Calculations on In substituting for Hf near the a-HfO2/a-In3GaZn2O8 interface (0.0 Å into the amorphous In3GaZn2O8 from interface 1, at a site bonded to 6 O, Fermi level at the VBM of amorphous In3GaZn2O8, against tetragonal In and hcp Hf) with HSE06 (remark: one site in one model; a hybrid's energy for a metal is a doubtful reference; not checked against measurements) yield a formation energy (charge +1) of 5.99 eV, a formation energy (charge 0) of 7.58 eV and a formation energy (charge -1) of 8.33 eV. With ωB97M-V/C-PCM//B3LYP-D4, we obtain for the aqueous cleavage of the Sn-O bond of Sn(CH3)(OH)2-OSn(OH)2CH3 (a cluster model of a tin-oxo resist) by HF2⁻ with NH4⁺ (3 further explicit waters, etchant at 1 mol/L, its parts already together, a path on which the metal first binds the new group) (remark: this method missed its lab check; includes the metal's uptake of water; the metal may hold too few waters; forms with a further bridge, which can be much lower, were left out) a Gibbs energy of the third intermediate relative to the separated reactants (with the bond whole and a new group other than water on the metal, 25 °C) of -89.1 kJ/mol, a Gibbs energy of the fourth transition state relative to the separated reactants (Sn-O breaks, 25 °C) of -55.3 kJ/mol and a Gibbs energy of the product complex relative to the separated reactants (25 °C) of -64.8 kJ/mol. With HSE06, we obtain for the lithium–magnesium complex (Li_Ga–Mg_Ga) in wurtzite GaN (charge-state-specific ground-state geometry) (remark: not checked against measurements) a change in formation energy at a hydrostatic volume change of -1.5% (charge -1, Fermi level at the valence band top) of 113 meV, a change in formation energy at a hydrostatic volume change of +1.5% (charge -1, Fermi level at the valence band top) of -125 meV, a change in formation energy at -2% biaxial strain in the (001) plane (charge -1, Fermi level at the valence band top) of 196 meV, a change in formation energy at +2% biaxial strain in the (001) plane (charge -1, Fermi level at the valence band top) of -450 meV, a change in formation energy at -1% strain under uniaxial stress along [100] in the most favourable orientation (charge -1, Fermi level at the valence band top) of -12 meV and a change in formation energy at +1% strain under uniaxial stress along [100] in the most favourable orientation (charge -1, Fermi level at the valence band top) of -104 meV. Calculations on Ge at the Rh(111)/α-quartz SiO2(0001) coincidence interface with O-terminated SiO2 (area per solute 0.81 nm², supercell with 13:4 surface cells, rotation angle 13.9°, in-plane strains in SiO2 of -1.5% and -1.5%) with r2SCAN (remark: not checked against measurements; an idealized interface, with no sites tried inside the SiO2; may depend strongly on the coverage; the host has moments that may be an artifact; the fracture surfaces are metastable; the bare oxygen-rich face may have a lower form) yield a free-surface segregation energy from a substitutional site in bulk Rh (negative if bound) (solute on the Rh fracture surface) of -1.93 eV.